Compound	System	Functional	Remark	Quadrupole coupling C_Q of ¹⁷O [MHz]	Field-gradient asymmetry η
amorphous InGaZnO4 cooled from the melt at 270 K/ps	O atom (bonded to 4 In; 3.25 Å from the defect) at an O vacancy holding two H (charge +2; as one H on metal and a hydroxyl; the missing O was bonded to 2 In and 2 Zn; nearest metals Zn at 1.7 Å, Zn at 1.9 Å, In at 2.9 Å, In at 3.4 Å and Ga at 3.5 Å)	DFT (r2SCAN)	such values missed their lab check; a learned potential made the glass; includes a lasting rearrangement of the glass	-3.78	0.64